[HSE06] Ba2SrIn in P4mm, neutral vacancy on the Sr sublattice (V_{Sr}), supercell size: 32 atoms: DOS within ~0.4 eV of E_F = 0.990 states/eV per atom
[r²SCAN] Mn5FeNi4 in P4/m: DOS within ~0.4 eV of E_F = 0.400 states/eV per atom, spin polarization near the Fermi level = -22.45 %, largest local magnetic moment (spin contribution) = 3.770 μ_B
[r²SCAN] Sn2Pt3S3Se7 in P3m1, neutral S-on-Se antisite (S_{Se}) (site 3 of 7), supercell size: 45 atoms: DOS within ~0.4 eV of E_F = 0.114 states/eV per atom
[r2SCAN+SOC] Zr2C in P-3m1: DOS within ~0.4 eV of E_F = 0.737 states/eV per atom
[BEEF-vdW] TaVW4Mo2 in P-4m2: DOS within ~0.4 eV of E_F = 0.477 states/eV per atom
[PBEsol] W4MoGe5Si5 in Cm, neutral W-on-Si antisite (W_{Si}) (site 4 of 5), supercell size: 30 atoms: DOS within ~0.4 eV of E_F = 0.304 states/eV per atom
[PBEsol] Pt2In3 in P-3m1, Mg substituting for In (Mg_{In}) (6-fold site), substituted fraction x = 1/18: DOS within ~0.4 eV of E_F = 0.244 states/eV per atom
[r²SCAN] LaYPt2 in Amm2: DOS within ~0.4 eV of E_F = 0.654 states/eV per atom
[LDA] Pt4NiPd3Au4Ga4 in I4mm: DOS within ~0.4 eV of E_F = 0.309 states/eV per atom
[r2SCAN+SOC] Sc3Ru2Pt in P-3m1, neutral vacancy on the Sc sublattice (V_{Sc}) (next to 4 Pt and 4 Ru), supercell size: 36 atoms: DOS within ~0.4 eV of E_F = 0.484 states/eV per atom
[r2SCAN-L] TaSnS3Se in P3m1, N substituting for S (site 2 of 3), 1 in 12: DOS within ~0.4 eV of E_F = 0.423 states/eV per atom
[WC] HfNbAu in P4/nmm: DOS within ~0.4 eV of E_F = 0.778 states/eV per atom
[r²SCAN] Ni2ZrGe2 in P4/nmm, Ga substituting for Ge (Ga_{Ge}) (5-fold site), substituted fraction x = 1/16: DOS within ~0.4 eV of E_F = 0.511 states/eV per atom
[TM] Hf3Pb in P63/mmc: DOS within ~0.4 eV of E_F = 0.863 states/eV per atom
[PBEsol] Ga6N2PAs3 in P1, O substituting for N (O_{N}) (site 2 of 2), substituted fraction x = 1/4: DOS within ~0.4 eV of E_F = 0.117 states/eV per atom
[HISS] Pd5Au2Cu in I4/mmm, Pt substituting for Au (Pt_{Au}), 25% Pt doping (remark: doubtful: the k-mesh, or the interpolation on it, may be too coarse): DOS within ~0.4 eV of E_F = 0.619 states/eV per atom
[HISS+SOC] BaSi6 in Cmcm, Ga substituting for Si (Ga_{Si}) (site 2 of 3), substituted fraction x = 1/36: DOS within ~0.4 eV of E_F = 0.218 states/eV per atom
[r2SCAN+SOC] Sr3Ag2 in R-3, neutral vacancy on the Ag sublattice (V_{Ag}), supercell size: 30 atoms: DOS within ~0.4 eV of E_F = 0.744 states/eV per atom
[PBEsol] LaMo2Si2C in P4/mmm: DOS within ~0.4 eV of E_F = 0.511 states/eV per atom, Hill shear modulus = 109.8 GPa, Hill-averaged Young's modulus = 273.8 GPa, single-crystal elastic constant C11 = 405.7 GPa, single-crystal elastic constant C12 = 91.09 GPa, single-crystal elastic constant C13 = 85.80 GPa
[r²SCAN] Zr4GaSi in I422: DOS within ~0.4 eV of E_F = 0.764 states/eV per atom, Hill shear modulus = 79.33 GPa, Hill-averaged Young's modulus = 195.1 GPa, single-crystal elastic constant C11 = 198.7 GPa, single-crystal elastic constant C12 = 73.10 GPa, single-crystal elastic constant C13 = 79.40 GPa
[r²SCAN] Hf2Se3 in P-31c, neutral vacancy on the Hf sublattice (V_{Hf}) (site 2 of 3), supercell size: 40 atoms: DOS within ~0.4 eV of E_F = 0.375 states/eV per atom
[SOGGA] BaZn2Ga6 in P4/mmm, Ge substituting for Ga (Ge_{Ga}) (10-fold site), substituted fraction x = 1/24: DOS within ~0.4 eV of E_F = 0.342 states/eV per atom
[HISS] Al3B4N6As in R3m, Ge substituting for B (Ge_{B}) (site 1 of 4), 25% Ge doping: DOS within ~0.4 eV of E_F = 0.124 states/eV per atom
[HSE06+D3(BJ)] TaPt3S4Se4 in P3m1: DOS within ~0.4 eV of E_F = 0.147 states/eV per atom
[PBEsol] Ba2As in Fm-3m: DOS within ~0.4 eV of E_F = 0.785 states/eV per atom
[PBEsol] MnAl in Pm-3m: DOS within ~0.4 eV of E_F = 0.989 states/eV per atom, spin polarization near the Fermi level = -75.92 %, largest local magnetic moment (spin contribution) = 1.849 μ_B [experiment: MnAl (τ, P4/mmm): ordered moment = 1.94 μB (for Mn)]
[PBEsol] La2MnRh3Sb4 in P-4m2, neutral vacancy on the Sb sublattice (V_{Sb}) (site 3 of 3), supercell size: 30 atoms: DOS within ~0.4 eV of E_F = 0.602 states/eV per atom, spin polarization near the Fermi level = -0.75 %, net spin magnetic moment per cell = 11.44 μ_B, largest local magnetic moment (spin contribution) = 3.632 μ_B
[HSE06+D3(BJ)] Zr2TiSe3Te3 in P3m1, As substituting for Se (site 3 of 3), 1 in 12: DOS within ~0.4 eV of E_F = 0.166 states/eV per atom
[MS-B86bl] PtPd12Bi3 in P4/mmm, neutral vacancy on the Pd sublattice (V_{Pd}) (site 1 of 5), supercell size: 32 atoms: DOS within ~0.4 eV of E_F = 0.781 states/eV per atom
[PBEsol] Y5N in R-3m, P substituting for N (P_{N}), substituted fraction x = 1/4: DOS within ~0.4 eV of E_F = 1.131 states/eV per atom
[HSE06] CsKIn2Pb2 in P4mm, Sr substituting for K (Sr_{K}), substituted fraction x = 1/4 (remark: doubtful): DOS within ~0.4 eV of E_F = 0.188 states/eV per atom
[mBEEF] Ti2InN in R-3m: DOS within ~0.4 eV of E_F = 0.557 states/eV per atom